{"formula": "diamond cubic Si", "sg": "#227", "case": "tungsten interstitial (W_{i}), charge +1, spin 1/2, about C3v symmetry, nucleus: Si with 4 Si at 2.34 to 2.47 Å and 1 W at 2.44 Å, 2.44 Å from the atom with the most spin, mean of 3 alike", "xc": "DFT-HSE06", "remark": "sensitive to the k-mesh; the isotropic part lacks core polarization", "isotropic hyperfine constant a(²⁹Si) [MHz]": 7.44, "anisotropic HF interaction constant b for ²⁹Si (defined by A∥ = a + 2b) [MHz]": -1.43}
{"formula": "4H-SiC", "sg": "P63mc", "case": "O on C's site next to interstitial H, 4H polytype, charge 0, spin 1/2, on the quasi-cubic site of C, about C1 symmetry, nucleus: Si with 4 C at 1.88 to 1.89 Å, 3.05 Å from the atom with the most spin", "xc": "DFT-HSE06", "remark": "this charge is never the stable one; rough, as it's sensitive to the k-mesh; the isotropic part lacks core polarization", "isotropic hyperfine constant a(²⁹Si) [MHz]": -31.0, "anisotropic HF interaction constant b for ²⁹Si (defined by A∥ = a + 2b) [MHz]": -0.69}